Relaxed structures from a DFT study of B on Se's site in Ge4SeS3 (P-1)

They can include metastable forms and reference structures, such as a clean host or a free molecule. Learned potentials proposed many of the starting structures, and made any amorphous part.

A periodic cell (BGe32S24Se7, charge +2, net moment 1 μB), relaxed in HSE06:
64
Lattice="2.3529 -11.3034 -0.0003 -11.5463 -0.0593 -0.0006 -3.515 2.8268 -10.6645" pbc="T T T"
Ge -1.145 -7.476 -9.63
Ge -10.234 -4.645 -9.432
Ge -4.621 -4.606 -9.374
Ge -2.205 -1.874 -9.373
Ge -7.943 -1.807 -9.424
Ge -11.413 0.965 -9.384
Ge -5.637 0.993 -9.379
Ge -7.025 -7.421 -9.297
S -12.72 -5.106 -9.283
S -3.421 -7.888 -9.083
S -10.331 -2.256 -9.107
S -4.591 -2.204 -9.066
S -13.758 0.44 -9.095
S -8.007 0.599 -9.064
S -7.01 -5.013 -8.976
S -9.448 -7.982 -8.947
Ge -11.276 -7.9 -7.449
S -4.024 -5.036 -7.046
S -10.9 0.556 -7.042
S -5.005 0.684 -7.036
Se -6.341 -7.834 -6.895
S -9.898 -4.872 -6.943
Ge -1.669 -4.764 -6.887
Se -1.672 -2.268 -6.908
Se -7.452 -2.161 -6.912
Ge -2.631 0.981 -6.782
Ge -3.846 -7.434 -6.724
Ge -10.686 -1.832 -6.717
Ge -4.925 -1.734 -6.689
Ge -8.534 0.928 -6.708
Ge -7.359 -4.66 -6.583
B -10.779 -6.297 -6.225
Se -10.962 -6.405 -4.251
Ge -9.871 -9.578 -3.997
Ge -4.166 -9.571 -4.007
Ge -2.062 -6.747 -4.026
Ge -5.268 -3.896 -3.974
Ge -11.037 -3.795 -4.002
Ge -8.79 -1.178 -4.01
Ge -3.049 -1.104 -3.995
Ge -7.658 -6.862 -3.936
Se -5.118 -6.445 -3.776
Se -12.083 -0.801 -3.756
Se -6.297 -0.779 -3.779
S -1.81 -9.112 -3.743
S -8.669 -3.571 -3.672
S -2.915 -3.503 -3.683
S -7.514 -9.248 -3.636
S -2.235 -6.344 -1.652
S -3.454 -0.651 -1.656
S -4.612 -9.23 -1.628
S 1.11 -9.17 -1.648
S -7.989 -6.415 -1.56
S -5.752 -3.563 -1.634
S 0.034 -3.583 -1.647
S -9.196 -0.77 -1.634
Ge -1.281 -9.544 -1.387
Ge -6.976 -9.687 -1.314
Ge -4.624 -6.807 -1.304
Ge -8.128 -3.967 -1.317
Ge -2.367 -3.924 -1.349
Ge -11.547 -1.208 -1.298
Ge -5.81 -1.133 -1.294
Ge -10.218 -6.961 -0.8

A periodic cell (BGe32S24Se7, charge -1, net moment 2 μB), relaxed in HSE06:
64
Lattice="2.3529 -11.3034 -0.0003 -11.5463 -0.0593 -0.0006 -3.515 2.8268 -10.6645" pbc="T T T"
Ge -4.766 -4.416 -9.704
Ge -6.859 -7.423 -9.367
Ge -8.072 -1.757 -9.371
Ge -2.279 -1.777 -9.355
Ge -10.322 -4.666 -9.3
Ge -11.44 0.993 -9.325
Ge -5.694 1.073 -9.296
S -7.044 -5.006 -9.068
S -9.203 -7.903 -9.022
S -12.672 -5.14 -8.97
S -10.437 -2.226 -9.018
S -4.672 -2.073 -9.048
S -13.82 0.572 -9.018
S -8.1 0.664 -9.013
S -3.362 -7.839 -8.941
Ge -0.92 -7.543 -8.942
S -4.04 -4.991 -7.064
S -9.804 -5.066 -6.97
S -10.936 0.597 -6.969
S -5.147 0.666 -6.957
B -0.338 -7.977 -6.908
Se -6.369 -7.775 -6.851
Se -1.787 -2.159 -6.852
Se -7.547 -2.143 -6.888
Ge -9.837 -7.485 -6.691
Ge -3.891 -7.3 -6.675
Ge -7.443 -4.688 -6.68
Ge -1.749 -4.679 -6.706
Ge -10.804 -1.806 -6.66
Ge -5.02 -1.731 -6.666
Ge -8.57 0.985 -6.656
Ge -2.812 1.214 -6.729
Ge -1.354 -7.187 -5.265
Ge -9.89 -9.535 -3.985
Ge -4.135 -9.463 -3.963
Ge -7.616 -6.766 -3.978
Ge -11.152 -3.869 -3.913
Ge -5.269 -3.876 -3.915
Ge -8.896 -1.101 -3.913
Ge -3.092 -1.112 -3.926
S -1.771 -9.211 -3.816
Se -10.931 -6.37 -3.822
Se -12.134 -0.752 -3.665
Se -6.39 -0.708 -3.717
S -7.525 -9.165 -3.623
Se -5.1 -6.374 -3.639
S -8.764 -3.495 -3.632
S -2.928 -3.517 -3.561
S -4.593 -9.17 -1.579
S 1.122 -9.121 -1.649
S -8.137 -6.332 -1.611
S -5.826 -3.488 -1.57
S -3.513 -0.586 -1.578
Ge -1.271 -9.448 -1.45
S -0.012 -3.508 -1.532
S -9.251 -0.682 -1.549
S -2.306 -6.305 -1.387
Ge -6.986 -9.563 -1.266
Ge 1.03 -6.726 -1.331
Ge -8.213 -3.922 -1.301
Ge -2.411 -3.928 -1.183
Ge -11.615 -1.136 -1.169
Ge -5.87 -1.065 -1.244
Ge -4.632 -6.747 -1.131

A periodic cell (BGe32S24Se7, charge -1), relaxed in HSE06 with forces of up to 0.13 eV/Å left:
64
Lattice="2.3529 -11.3034 -0.0003 -11.5463 -0.0593 -0.0006 -3.515 2.8268 -10.6645" pbc="T T T"
Ge -4.764 -4.407 -9.712
Ge -8.088 -1.741 -9.356
Ge -6.857 -7.406 -9.347
Ge -10.329 -4.669 -9.273
Ge -2.285 -1.763 -9.345
Ge -11.462 1.012 -9.333
Ge -5.687 1.088 -9.269
S -7.038 -4.986 -9.056
S -9.196 -7.874 -9.043
Ge -0.892 -7.567 -8.978
S -10.453 -2.226 -9.017
S -4.686 -2.076 -9.046
S -13.839 0.574 -9.031
S -8.102 0.682 -9.011
S -12.64 -5.184 -8.89
S -3.314 -7.853 -8.826
S -9.777 -5.068 -6.951
S -4.029 -4.991 -7.028
S -10.956 0.619 -6.973
S -5.126 0.634 -6.961
B -0.298 -8.019 -6.934
Se -7.558 -2.137 -6.881
Se -6.387 -7.767 -6.834
Se -1.802 -2.127 -6.847
Ge -9.819 -7.47 -6.661
Ge -7.42 -4.679 -6.669
Ge -10.828 -1.781 -6.659
Ge -5.024 -1.752 -6.663
Ge -8.596 0.997 -6.658
Ge -2.79 1.172 -6.661
Ge -3.89 -7.282 -6.583
Ge -1.747 -4.666 -6.639
Ge -1.266 -7.292 -5.312
Ge -9.88 -9.551 -4.016
Ge -4.17 -9.448 -4.014
Ge -7.592 -6.787 -4.02
Ge -3.071 -1.13 -3.954
S -1.786 -9.166 -3.889
Se -11.028 -6.378 -3.86
Ge -5.269 -3.872 -3.912
Ge -11.186 -3.842 -3.942
Ge -8.901 -1.099 -3.929
Se -12.119 -0.764 -3.674
Se -6.387 -0.692 -3.738
S -7.518 -9.18 -3.635
Se -5.1 -6.371 -3.61
S -8.787 -3.504 -3.647
S -2.924 -3.533 -3.551
S 1.115 -9.116 -1.667
S -8.173 -6.334 -1.661
S -4.567 -9.173 -1.62
S -5.837 -3.477 -1.575
S -0.018 -3.534 -1.566
S -9.243 -0.687 -1.562
S -3.522 -0.547 -1.603
Ge -1.27 -9.421 -1.479
S -2.303 -6.314 -1.362
Ge -6.967 -9.572 -1.267
Ge 1.013 -6.732 -1.346
Ge -8.234 -3.921 -1.309
Ge -5.876 -1.042 -1.251
Ge -2.408 -3.927 -1.176
Ge -11.601 -1.147 -1.151
Ge -4.631 -6.766 -1.107

A periodic cell (BGe32S24Se7, charge +1), relaxed in DD-RSH-CAM:
64
Lattice="2.3529 -11.3034 -0.0003 -11.5463 -0.0593 -0.0006 -3.515 2.8268 -10.6645" pbc="T T T"
Ge -1.096 -7.485 -9.595
Ge -10.226 -4.667 -9.423
Ge -4.615 -4.609 -9.368
Ge -2.198 -1.856 -9.377
Ge -7.954 -1.8 -9.425
Ge -11.433 0.984 -9.425
Ge -7.041 -7.431 -9.307
S -12.702 -5.121 -9.283
Ge -5.624 1.005 -9.332
S -10.339 -2.268 -9.105
S -4.589 -2.205 -9.067
S -13.769 0.453 -9.09
S -8.013 0.608 -9.055
S -9.452 -7.965 -8.99
S -3.41 -7.876 -9.041
S -7.012 -5.012 -8.978
Ge -11.301 -7.913 -7.435
S -10.931 0.569 -7.069
S -4.014 -5.036 -7.045
S -5.003 0.693 -7.011
Se -6.368 -7.823 -6.891
S -9.885 -4.893 -6.937
Ge -1.644 -4.77 -6.891
Se -1.681 -2.261 -6.911
Se -7.462 -2.155 -6.915
Ge -3.851 -7.437 -6.72
Ge -10.706 -1.818 -6.712
Ge -4.926 -1.705 -6.679
Ge -8.562 0.937 -6.705
Ge -2.547 0.977 -6.713
Ge -7.36 -4.66 -6.582
B -10.753 -6.338 -6.224
Se -10.953 -6.409 -4.242
Ge -9.883 -9.591 -4.041
Ge -4.155 -9.572 -4.027
Ge -7.671 -6.857 -3.962
Ge -2.052 -6.748 -4.041
Ge -5.266 -3.895 -3.966
Ge -11.05 -3.803 -4.006
Ge -8.813 -1.156 -3.992
Ge -3.048 -1.113 -3.998
S -1.795 -9.118 -3.767
Se -5.123 -6.446 -3.773
Se -12.078 -0.807 -3.786
Se -6.303 -0.783 -3.785
S -7.531 -9.245 -3.673
S -8.675 -3.551 -3.673
S -2.909 -3.521 -3.671
S 1.11 -9.159 -1.68
S -2.235 -6.362 -1.65
S 0.05 -3.638 -1.663
S -4.581 -9.241 -1.642
S -8.011 -6.403 -1.583
S -5.757 -3.559 -1.622
S -9.214 -0.741 -1.618
S -3.436 -0.654 -1.641
Ge -1.272 -9.54 -1.396
Ge -6.984 -9.647 -1.32
Ge -4.613 -6.827 -1.295
Ge -8.143 -3.964 -1.318
Ge -2.346 -3.941 -1.336
Ge -11.576 -1.218 -1.281
Ge -5.799 -1.123 -1.288
Ge -10.236 -6.965 -0.792

A periodic cell (BGe32S24Se7, net moment 1 μB), relaxed in DD-RSH-CAM:
64
Lattice="2.3529 -11.3034 -0.0003 -11.5463 -0.0593 -0.0006 -3.515 2.8268 -10.6645" pbc="T T T"
Ge -12.603 -7.532 -9.58
Ge -7.006 -7.431 -9.365
Ge -10.209 -4.693 -9.373
Ge -4.621 -4.621 -9.39
Ge -2.192 -1.86 -9.369
Ge -7.952 -1.809 -9.418
Ge -11.417 0.978 -9.421
S -12.695 -5.11 -9.264
Ge -5.619 1.022 -9.328
S -10.329 -2.281 -9.1
S -4.587 -2.205 -9.076
S -13.763 0.461 -9.093
S -8.012 0.606 -9.066
S -9.394 -7.978 -9.009
S -3.388 -7.866 -9.032
S -7.046 -5.016 -9.018
Ge -11.284 -7.909 -7.414
S -4.069 -5.025 -7.078
S -10.92 0.556 -7.063
S -5.008 0.683 -7.013
Se -6.379 -7.833 -6.929
S -9.903 -4.888 -6.916
Ge -1.64 -4.805 -6.863
Se -1.68 -2.251 -6.91
Se -7.46 -2.167 -6.917
Ge -3.878 -7.407 -6.717
Ge -10.708 -1.838 -6.706
Ge -4.93 -1.719 -6.693
Ge -8.559 0.937 -6.718
Ge -2.553 0.98 -6.711
Ge -7.368 -4.701 -6.629
B -10.812 -6.32 -6.224
Se -10.945 -6.413 -4.208
Ge -9.889 -9.581 -4.033
Ge -4.16 -9.551 -4.025
Ge -2.021 -6.733 -4.033
Ge -5.27 -3.89 -3.979
Ge -11.053 -3.819 -4.005
Ge -8.818 -1.167 -3.996
Ge -3.044 -1.11 -4.008
Ge -7.699 -6.839 -3.95
S -1.794 -9.119 -3.773
Se -5.143 -6.437 -3.796
Se -12.083 -0.798 -3.769
Se -6.311 -0.767 -3.779
S -7.536 -9.232 -3.66
S -8.674 -3.558 -3.658
S -2.902 -3.522 -3.674
S 1.113 -9.176 -1.675
S 0.059 -3.644 -1.657
S -4.579 -9.221 -1.642
S -7.996 -6.411 -1.569
S -2.229 -6.364 -1.643
S -5.751 -3.553 -1.619
S -9.216 -0.737 -1.622
S -3.446 -0.65 -1.643
Ge -1.276 -9.533 -1.402
Ge -6.986 -9.645 -1.301
Ge -4.624 -6.805 -1.305
Ge -8.133 -3.977 -1.299
Ge -2.334 -3.945 -1.337
Ge -11.573 -1.213 -1.257
Ge -5.804 -1.122 -1.284
Ge -10.261 -6.967 -0.823

A periodic cell (BGe32S24Se7, charge -1), relaxed in DD-RSH-CAM:
64
Lattice="2.3529 -11.3034 -0.0003 -11.5463 -0.0593 -0.0006 -3.515 2.8268 -10.6645" pbc="T T T"
Ge -4.716 -4.455 -9.605
Ge -6.857 -7.416 -9.361
Ge -2.276 -1.768 -9.361
Ge -8.093 -1.74 -9.376
Ge -10.327 -4.666 -9.281
Ge -11.459 1.011 -9.35
Ge -5.701 1.088 -9.276
S -9.198 -7.873 -9.061
S -13.84 0.576 -9.053
Ge -0.899 -7.565 -8.997
S -7.024 -4.995 -9.046
S -10.457 -2.225 -9.023
S -4.672 -2.097 -9.038
S -8.111 0.684 -9.018
S -12.654 -5.177 -8.9
S -3.323 -7.842 -8.82
B -0.301 -8.02 -6.953
S -9.778 -5.062 -6.956
S -4.039 -4.983 -7.036
S -10.955 0.618 -6.978
S -5.13 0.634 -6.968
Se -7.554 -2.133 -6.892
Se -1.794 -2.126 -6.851
Se -6.392 -7.76 -6.834
Ge -9.811 -7.475 -6.672
Ge -7.428 -4.673 -6.655
Ge -10.815 -1.781 -6.655
Ge -8.594 0.993 -6.652
Ge -2.782 1.159 -6.676
Ge -3.898 -7.29 -6.572
Ge -1.737 -4.658 -6.644
Ge -5.018 -1.746 -6.65
Ge -1.267 -7.301 -5.311
Ge -9.884 -9.556 -4.011
Ge -4.167 -9.439 -4.014
Ge -7.604 -6.79 -4.035
Ge -3.068 -1.121 -3.96
S -1.785 -9.174 -3.891
Se -11.039 -6.385 -3.852
Ge -5.276 -3.861 -3.915
Ge -11.206 -3.847 -3.936
Ge -8.915 -1.088 -3.93
S -8.805 -3.493 -3.656
Se -12.11 -0.768 -3.66
Se -6.393 -0.687 -3.741
S -7.523 -9.183 -3.63
Se -5.113 -6.364 -3.613
S -2.928 -3.522 -3.558
S 1.123 -9.112 -1.66
S -8.176 -6.325 -1.663
S -4.557 -9.171 -1.615
S -5.843 -3.472 -1.574
S -0.011 -3.545 -1.553
S -3.527 -0.547 -1.602
Ge -1.264 -9.417 -1.47
S -9.235 -0.688 -1.548
S -2.298 -6.318 -1.384
Ge -6.957 -9.568 -1.256
Ge 1.009 -6.723 -1.326
Ge -8.242 -3.912 -1.319
Ge -5.882 -1.038 -1.251
Ge -2.408 -3.947 -1.179
Ge -4.609 -6.757 -1.103
Ge -11.594 -1.153 -1.116

A periodic cell (BGe32S24Se7, charge -3), relaxed in DD-RSH-CAM:
64
Lattice="2.3529 -11.3034 -0.0003 -11.5463 -0.0593 -0.0006 -3.515 2.8268 -10.6645" pbc="T T T"
Ge -6.872 -7.45 -9.379
Ge -4.592 -4.559 -9.446
Ge -8.071 -1.752 -9.424
Ge -2.242 -1.751 -9.363
Ge -11.489 1.027 -9.361
Ge -10.311 -4.641 -9.346
Ge -5.695 1.053 -9.317
S -9.222 -7.881 -9.058
S -3.38 -7.854 -9.072
S -12.666 -5.122 -9.096
S -10.437 -2.194 -9.068
S -8.124 0.66 -9.064
Ge -0.899 -7.551 -8.974
S -6.96 -5.021 -9.044
S -4.625 -2.156 -9.025
S -13.85 0.583 -9.038
S -3.968 -5.052 -7.072
S -9.847 -5.002 -7.013
S -10.958 0.623 -6.993
S -5.218 0.689 -6.982
B -0.448 -7.888 -6.942
Se -6.387 -7.795 -6.887
Se -7.551 -2.144 -6.921
Se -1.765 -2.144 -6.87
Ge -3.85 -7.443 -6.788
Ge -1.609 -4.694 -6.814
Ge -7.504 -4.692 -6.688
Ge -10.802 -1.779 -6.692
Ge -5.034 -1.673 -6.67
Ge -8.585 0.984 -6.691
Ge -9.93 -7.508 -6.647
Ge -2.792 1.307 -6.641
Ge -1.46 -7.069 -5.293
Ge -9.934 -9.529 -4.018
Ge -4.068 -9.488 -3.976
Ge -7.687 -6.74 -3.992
Ge -11.108 -3.897 -3.927
Ge -5.258 -3.888 -3.942
Ge -8.889 -1.098 -3.912
Ge -3.105 -1.096 -3.94
S -1.728 -9.308 -3.772
Se -10.817 -6.379 -3.834
Se -5.131 -6.386 -3.698
Se -12.138 -0.741 -3.672
Se -6.388 -0.736 -3.71
S -7.57 -9.144 -3.639
S -8.732 -3.479 -3.629
S -2.923 -3.515 -3.605
S 1.109 -9.116 -1.672
S -4.586 -9.165 -1.604
S -8.103 -6.323 -1.586
S -5.795 -3.52 -1.573
S 0.004 -3.528 -1.558
S -3.489 -0.664 -1.557
S -2.286 -6.319 -1.52
S -9.26 -0.659 -1.55
Ge -1.285 -9.496 -1.439
Ge -6.99 -9.535 -1.263
Ge 1.018 -6.707 -1.346
Ge -8.186 -3.93 -1.285
Ge -4.581 -6.732 -1.201
Ge -2.396 -3.99 -1.239
Ge -5.834 -1.102 -1.222
Ge -11.617 -1.137 -1.131

A periodic cell (BGe32S24Se7, charge +3), relaxed in DD-RSH-CAM:
64
Lattice="2.3529 -11.3034 -0.0003 -11.5463 -0.0593 -0.0006 -3.515 2.8268 -10.6645" pbc="T T T"
Ge -10.334 -4.296 -10.216
Ge -12.658 -7.398 -9.656
Ge -4.726 -4.587 -9.53
Ge -2.255 -1.75 -9.488
Ge -11.349 0.898 -9.41
Ge -6.866 -7.472 -9.336
Ge -7.967 -1.77 -9.338
S -9.236 -8.015 -9.202
S -10.353 -2.123 -9.171
S -4.678 -2.107 -9.163
Ge -5.621 1.095 -9.237
S -13.751 0.596 -9.087
S -3.4 -7.819 -8.956
S -12.697 -5.062 -9.015
S -7.054 -5.059 -9.024
S -7.986 0.624 -8.977
B -11.594 -5.913 -7.921
Ge -10.777 -7.883 -7.41
S -4.354 -4.868 -6.969
S -10.882 0.533 -7.005
Se -6.381 -7.86 -6.855
Se -7.468 -2.229 -6.875
Se -1.835 -2.001 -6.901
S -4.967 0.72 -6.943
S -10.311 -5.644 -6.78
Ge -10.809 -1.864 -6.726
Ge -4.989 -1.655 -6.675
Ge -2.504 0.811 -6.682
Ge -3.92 -7.283 -6.613
Ge -6.891 -4.706 -6.623
Ge -8.518 0.906 -6.626
Ge -2.195 -4.309 -5.81
Ge -9.814 -9.64 -3.984
Ge -4.086 -9.526 -4.013
Ge -7.586 -6.921 -4.015
Ge -5.447 -3.869 -3.954
Ge -8.845 -1.184 -4.005
Ge -3.063 -1.028 -3.995
Ge -1.862 -6.757 -3.757
Ge -11.102 -3.971 -3.809
Se -6.316 -0.755 -3.784
S -1.719 -9.127 -3.663
Se -5.113 -6.413 -3.716
S -3.076 -3.448 -3.719
Se -12.062 -0.87 -3.745
S -7.443 -9.288 -3.647
Se -10.894 -6.482 -3.602
S -8.736 -3.595 -3.631
S -4.533 -9.237 -1.612
S 1.199 -9.232 -1.591
S -5.797 -3.521 -1.624
S -9.198 -0.778 -1.628
S -3.442 -0.703 -1.634
S -8.059 -6.366 -1.532
S -2.267 -6.423 -1.357
S 0.091 -3.54 -1.437
Ge -6.906 -9.702 -1.323
Ge -1.2 -9.621 -1.308
Ge -4.613 -6.863 -1.282
Ge -8.178 -3.847 -1.279
Ge -5.828 -1.096 -1.287
Ge 1.093 -6.856 -1.188
Ge -11.582 -1.167 -1.245
Ge -2.19 -4.016 -0.698

A periodic cell (BGe32S24Se7, charge -2, net moment 1 μB), relaxed in DD-RSH-CAM:
64
Lattice="2.3529 -11.3034 -0.0003 -11.5463 -0.0593 -0.0006 -3.515 2.8268 -10.6645" pbc="T T T"
Ge -4.607 -4.542 -9.461
Ge -6.881 -7.427 -9.387
Ge -2.264 -1.75 -9.375
Ge -8.074 -1.747 -9.41
Ge -11.495 1.032 -9.372
Ge -10.313 -4.652 -9.33
Ge -5.698 1.077 -9.308
S -9.236 -7.862 -9.076
S -10.441 -2.21 -9.054
S -13.863 0.586 -9.054
S -8.116 0.67 -9.051
S -3.361 -7.841 -8.963
Ge -0.899 -7.562 -8.993
S -12.653 -5.151 -9.011
S -6.968 -5.005 -9.045
S -4.644 -2.146 -9.03
S -9.802 -5.034 -6.996
S -3.99 -5.025 -7.046
S -10.965 0.624 -7.003
S -5.172 0.662 -6.979
B -0.39 -7.946 -6.942
Se -6.416 -7.777 -6.884
Se -7.545 -2.136 -6.915
Se -1.775 -2.125 -6.881
Ge -9.885 -7.473 -6.673
Ge -3.894 -7.395 -6.68
Ge -7.452 -4.682 -6.674
Ge -1.644 -4.665 -6.732
Ge -10.81 -1.772 -6.684
Ge -5.018 -1.713 -6.66
Ge -8.603 0.996 -6.685
Ge -2.808 1.24 -6.659
Ge -1.367 -7.174 -5.266
Ge -9.901 -9.549 -4.026
Ge -4.118 -9.479 -3.997
Ge -7.628 -6.768 -4.017
Ge -3.084 -1.113 -3.959
Se -10.903 -6.385 -3.866
Ge -11.142 -3.873 -3.939
Ge -5.259 -3.883 -3.932
Ge -8.894 -1.099 -3.928
S -1.751 -9.247 -3.848
Se -5.111 -6.389 -3.671
Se -12.121 -0.762 -3.677
Se -6.384 -0.726 -3.729
S -7.536 -9.168 -3.644
S -8.754 -3.49 -3.647
S -2.917 -3.519 -3.595
S 1.115 -9.118 -1.684
S -4.564 -9.174 -1.609
S -8.128 -6.333 -1.631
S -5.806 -3.506 -1.575
S 0.006 -3.541 -1.561
S -9.245 -0.678 -1.554
S -3.504 -0.608 -1.589
Ge -1.28 -9.454 -1.473
S -2.281 -6.323 -1.484
Ge 1.013 -6.718 -1.358
Ge -6.97 -9.556 -1.269
Ge -8.203 -3.933 -1.308
Ge -4.574 -6.747 -1.166
Ge -2.394 -3.986 -1.222
Ge -5.849 -1.08 -1.241
Ge -11.603 -1.15 -1.134

A periodic cell (BGe32S24Se7, charge +2, net moment 1 μB), relaxed in DD-RSH-CAM:
64
Lattice="2.3529 -11.3034 -0.0003 -11.5463 -0.0593 -0.0006 -3.515 2.8268 -10.6645" pbc="T T T"
Ge -1.142 -7.478 -9.642
Ge -10.233 -4.649 -9.437
Ge -4.62 -4.607 -9.38
Ge -2.203 -1.874 -9.379
Ge -7.945 -1.809 -9.433
Ge -11.41 0.962 -9.392
Ge -5.636 0.993 -9.384
Ge -7.019 -7.421 -9.311
S -12.722 -5.108 -9.286
S -3.421 -7.889 -9.085
S -10.333 -2.256 -9.11
S -4.591 -2.203 -9.068
S -13.757 0.441 -9.096
S -8.008 0.599 -9.069
S -9.441 -7.979 -8.969
S -7.009 -5.012 -8.98
Ge -11.271 -7.903 -7.456
S -4.023 -5.038 -7.046
S -10.902 0.559 -7.042
S -5.005 0.683 -7.036
Se -6.343 -7.832 -6.897
S -9.895 -4.867 -6.942
Ge -1.665 -4.77 -6.884
Se -1.673 -2.268 -6.907
Se -7.453 -2.16 -6.913
Ge -2.627 0.974 -6.771
Ge -3.841 -7.436 -6.72
Ge -10.684 -1.832 -6.712
Ge -4.924 -1.735 -6.685
Ge -8.533 0.928 -6.705
Ge -7.36 -4.666 -6.578
B -10.773 -6.297 -6.227
Se -10.958 -6.411 -4.25
Ge -9.877 -9.578 -4.001
Ge -4.168 -9.57 -4.012
Ge -2.063 -6.74 -4.027
Ge -5.269 -3.896 -3.978
Ge -11.041 -3.796 -3.998
Ge -8.793 -1.177 -4.017
Ge -3.051 -1.103 -4
Ge -7.662 -6.86 -3.94
Se -5.114 -6.448 -3.776
Se -6.295 -0.781 -3.777
S -1.812 -9.107 -3.745
S -8.672 -3.57 -3.671
S -2.916 -3.503 -3.681
Se -12.081 -0.805 -3.749
S -7.517 -9.248 -3.636
S -3.452 -0.649 -1.655
S -4.613 -9.232 -1.625
S 1.105 -9.166 -1.647
S -7.99 -6.414 -1.559
S -2.235 -6.342 -1.644
S -5.752 -3.565 -1.63
S 0.034 -3.584 -1.637
S -9.195 -0.77 -1.633
Ge -1.284 -9.54 -1.382
Ge -6.979 -9.686 -1.31
Ge -4.625 -6.807 -1.294
Ge -8.129 -3.966 -1.31
Ge -2.371 -3.92 -1.338
Ge -11.545 -1.209 -1.285
Ge -5.807 -1.134 -1.283
Ge -10.226 -6.952 -0.792

A periodic cell (BGe32S24Se7, charge -1, net moment 2 μB), relaxed in DD-RSH-CAM:
64
Lattice="2.3529 -11.3034 -0.0003 -11.5463 -0.0593 -0.0006 -3.515 2.8268 -10.6645" pbc="T T T"
Ge -4.762 -4.418 -9.711
Ge -6.858 -7.424 -9.377
Ge -8.074 -1.756 -9.38
Ge -2.28 -1.779 -9.364
Ge -10.319 -4.667 -9.305
Ge -11.439 0.991 -9.331
Ge -5.693 1.071 -9.302
S -7.044 -5.005 -9.072
S -9.204 -7.902 -9.026
Ge -0.92 -7.543 -8.951
S -12.671 -5.14 -8.977
S -10.44 -2.227 -9.021
S -4.673 -2.073 -9.05
S -13.82 0.571 -9.022
S -8.102 0.666 -9.019
S -3.364 -7.838 -8.944
S -4.04 -4.994 -7.061
S -9.8 -5.065 -6.969
S -10.935 0.597 -6.969
S -5.148 0.664 -6.956
B -0.339 -7.977 -6.91
Se -6.378 -7.773 -6.851
Se -1.789 -2.154 -6.851
Se -7.548 -2.141 -6.888
Ge -9.834 -7.484 -6.689
Ge -3.895 -7.304 -6.672
Ge -7.438 -4.689 -6.677
Ge -1.747 -4.676 -6.708
Ge -10.802 -1.807 -6.655
Ge -5.016 -1.733 -6.661
Ge -8.568 0.983 -6.653
Ge -2.81 1.207 -6.726
Ge -1.362 -7.181 -5.27
Ge -9.892 -9.534 -3.988
Ge -4.135 -9.459 -3.965
Ge -7.62 -6.764 -3.986
Ge -11.155 -3.87 -3.913
Ge -5.27 -3.874 -3.917
Ge -8.899 -1.1 -3.917
Ge -3.094 -1.109 -3.931
S -1.771 -9.207 -3.815
Se -10.933 -6.375 -3.819
Se -12.131 -0.753 -3.663
Se -6.389 -0.708 -3.716
S -7.526 -9.164 -3.624
Se -5.099 -6.376 -3.637
S -8.766 -3.495 -3.633
S -2.928 -3.516 -3.562
S -4.594 -9.173 -1.574
S 1.123 -9.121 -1.645
S -8.132 -6.333 -1.608
S -5.825 -3.489 -1.566
S -3.51 -0.586 -1.575
S -0.011 -3.507 -1.525
S -9.248 -0.683 -1.546
Ge -1.271 -9.447 -1.445
S -2.302 -6.306 -1.386
Ge -6.991 -9.562 -1.26
Ge 1.033 -6.725 -1.321
Ge -8.215 -3.921 -1.297
Ge -2.411 -3.927 -1.178
Ge -11.614 -1.132 -1.157
Ge -5.868 -1.064 -1.235
Ge -4.631 -6.748 -1.122

A periodic cell (BGe32S24Se7, charge -1), relaxed in DD-RSH-CAM with forces of up to 0.11 eV/Å left:
64
Lattice="2.3529 -11.3034 -0.0003 -11.5463 -0.0593 -0.0006 -3.515 2.8268 -10.6645" pbc="T T T"
Ge -4.764 -4.408 -9.728
Ge -6.856 -7.407 -9.362
Ge -2.287 -1.765 -9.358
Ge -8.092 -1.741 -9.37
Ge -10.327 -4.67 -9.279
Ge -11.459 1.01 -9.342
Ge -5.689 1.086 -9.278
S -9.196 -7.874 -9.05
S -7.042 -4.987 -9.065
S -4.687 -2.075 -9.05
Ge -0.899 -7.564 -8.991
S -10.457 -2.227 -9.019
S -13.84 0.575 -9.037
S -8.105 0.684 -9.016
S -12.643 -5.182 -8.894
S -3.318 -7.852 -8.826
S -9.773 -5.069 -6.951
S -4.032 -4.991 -7.025
S -10.958 0.621 -6.973
S -5.127 0.631 -6.963
B -0.298 -8.019 -6.942
Se -7.561 -2.133 -6.883
Se -6.396 -7.762 -6.835
Se -1.807 -2.122 -6.846
Ge -9.814 -7.472 -6.664
Ge -7.416 -4.679 -6.669
Ge -10.828 -1.78 -6.652
Ge -5.021 -1.755 -6.66
Ge -8.596 0.998 -6.654
Ge -2.79 1.168 -6.664
Ge -3.896 -7.283 -6.576
Ge -1.749 -4.663 -6.636
Ge -1.278 -7.28 -5.316
Ge -9.883 -9.55 -4.019
Ge -4.166 -9.445 -4.014
Ge -7.593 -6.788 -4.029
Ge -3.069 -1.13 -3.959
S -1.784 -9.168 -3.889
Se -11.028 -6.382 -3.854
Ge -5.267 -3.872 -3.913
Ge -11.187 -3.844 -3.94
Ge -8.904 -1.098 -3.93
Se -12.114 -0.766 -3.671
Se -6.385 -0.695 -3.736
S -7.519 -9.18 -3.635
Se -5.095 -6.375 -3.608
S -8.788 -3.503 -3.644
S -2.92 -3.535 -3.551
S 1.117 -9.117 -1.661
S -8.167 -6.335 -1.659
S -4.566 -9.174 -1.613
S -5.833 -3.478 -1.568
S -0.015 -3.536 -1.557
S -9.24 -0.686 -1.556
S -3.517 -0.548 -1.598
Ge -1.271 -9.421 -1.473
S -2.298 -6.317 -1.36
Ge -6.97 -9.57 -1.258
Ge 1.017 -6.731 -1.333
Ge -8.233 -3.922 -1.302
Ge -2.406 -3.926 -1.169
Ge -5.872 -1.042 -1.24
Ge -4.63 -6.767 -1.093
Ge -11.599 -1.144 -1.134
